At the DFT (r2SCAN) level, LaSbO4 (space group C2/c) shows a lowest zone-centre optic mode frequency (negative when imaginary) of 96.60 cm^-1, a relative permittivity εr (electronic contribution, averaged over directions) of 4.063 and a zero-frequency electronic refractive index (directional average) of 2.016.

According to PET-OMat-S+D3(BJ) (machine-learned potential), monoclinic SiAs (space group C2/m) (under an applied pressure of 6 GPa) has a lowest zone-centre optic mode frequency (negative when imaginary) of 65.21 cm^-1.

At the MACE-MPA-0 (machine-learned potential) level, Ti4PAsBiSb (space group P2/m) (+3% (001) biaxial strain, out-of-plane dimension fixed) shows a lowest zone-centre optic mode frequency (negative when imaginary) of 58.80 cm^-1.

At the rVV10 level, Zr5S2Se6Te2 (space group P3m1) shows a lowest zone-centre optic mode frequency (negative when imaginary) of 13.82 cm^-1.

At the DFT (r2SCAN) level, Li2MgGeTe4 (space group I-4) shows a lowest zone-centre optic mode frequency (negative when imaginary) of 45.14 cm^-1, a relative permittivity εr (electronic contribution, averaged over directions) of 6.072 and a zero-frequency electronic refractive index (directional average) of 2.464.

According to DFT-PBEsol, YCu2GeP (space group I4mm) has a lowest zone-centre optic mode frequency (negative when imaginary) of 30.64 cm^-1.

According to PET-OMAD-S (machine-learned potential), Cd4SnS5 (space group I4/mmm) (under an applied pressure of 0.5 GPa) has a lowest zone-centre optic mode frequency (negative when imaginary) of 38.21 cm^-1.

According to DFT-PBEsol, Li2AcGaSe3S (space group Cm) has a lowest zone-centre optic mode frequency (negative when imaginary) of 72.98 cm^-1, a relative permittivity εr (electronic contribution, averaged over directions) of 6.787 and a zero-frequency electronic refractive index (directional average) of 2.605.

According to DFT-PBEsol, ZrPd3 (space group Pm-3m) has a lowest zone-centre optic mode frequency (negative when imaginary) of 142.0 cm^-1, an e-ph coupling constant of 0.092 and an electron mean free path (EMFP) at 300 K of 53.56 nm.

At the HSE06+D3 level, SiH3Br (space group Cmc21) shows a lowest zone-centre optic mode frequency (negative when imaginary) of 35.74 cm^-1.

According to HISS, PtPdSi4 (space group P4/mmm) has a lowest zone-centre optic mode frequency (negative when imaginary) of 71.64 cm^-1.

According to DFT-PBEsol, Co3Ga2Ge (space group Cmmm) has a lowest zone-centre optic mode frequency (negative when imaginary) of 97.01 cm^-1.

According to HSEsol, Y2Ni2Cu (space group Immm) has a lowest zone-centre optic mode frequency (negative when imaginary) of 114.3 cm^-1.

According to hybrid DFT (HSE06), ScInW2N6 (space group Pm) (-3% biaxial strain in the (100) plane) has a lowest zone-centre optic mode frequency (negative when imaginary) of 60.82 cm^-1.

According to hybrid DFT (HSE06), Al4AsBi3 (space group P-43m) has a lowest zone-centre optic mode frequency (negative when imaginary) of 50.49 cm^-1.

At the DFT (r2SCAN) level, In5Al2P7 (space group R3m) shows a lowest zone-centre optic mode frequency (negative when imaginary) of 33.97 cm^-1, a lattice thermal conductivity at 300 K, averaged over x, y and z of 29.88 W/m-K, a κ_lat ⊥ c at 300 K of 33.61 W/m-K, a lattice thermal conductivity κL along c at 300 K of 22.42 W/m-K and an isotopically pure lattice thermal conductivity κ_pure at 300 K, averaged over x, y and z of 29.99 W/m-K.

According to DFT (r2SCAN), Pb4SSe2Te (space group R3m) (under an applied pressure of 6 GPa) has a lowest zone-centre optic mode frequency (negative when imaginary) of 44.83 cm^-1.

According to PET-MAD-S 1.6 (machine-learned potential), TaNbVSi6 (space group P2) has a lowest zone-centre optic mode frequency (negative when imaginary) of 151.3 cm^-1.

At the DFT (r2SCAN) level, GaAl3P3Sb (space group Cm) (under an applied pressure of 1 GPa) shows a lowest zone-centre optic mode frequency (negative when imaginary) of 65.12 cm^-1.

According to BEEF-vdW, Mg2Rh (space group I4/mcm) has a lowest zone-centre optic mode frequency (negative when imaginary) of 95.16 cm^-1.

According to PET-OMat-S (machine-learned potential), CuAl2AsTe2 (space group I-4m2) has a lowest zone-centre optic mode frequency (negative when imaginary) of 54.36 cm^-1.

At the DFT (LDA) level, hcp Ag (space group P63/mmc) (+2.25% [11-20]/[0001] shear strain) shows a lowest zone-centre optic mode frequency (negative when imaginary) of 70.17 cm^-1.

At the rVV10 level, AgNCO (space group P21/m) (-1% biaxial strain in the (001) plane) shows a lowest zone-centre optic mode frequency (negative when imaginary) of 37.13 cm^-1.

At the DFT-PBEsol level, AgCuAl2 (space group Cmme) shows a lowest zone-centre optic mode frequency (negative when imaginary) of 71.37 cm^-1, an e-ph coupling constant of 0.351 and an electron mean free path (EMFP) at 300 K of 11.70 nm.